Calculated properties

[r2SCAN with HSE06's shift] glassy In0.45Zn0.32Sn0.23O1.455 (remark: a learned potential made the glass): refractive index at 633 nm = 2.103
[r2SCAN+rVV10] glassy Sb45Te27Ge15Se13 (remark: a learned potential made the glass): material density = 5.705 g/cm³, elastic modulus = 26.6 GPa, ⟨CN⟩ = 2.87, mean bond length = 2.778 Å, E_form = 0.0205 eV atom⁻¹
[DFT-r2SCAN] glassy La0.77Zr0.23O1.5N0.08 (remark: a learned potential made the glass): total dielectric constant (electronic + ionic) = 26.0
[r2SCAN with HSE06's shift] glassy Se59As29Te12 (remark: a learned potential made the glass): refractive index at 1550 nm = 3.027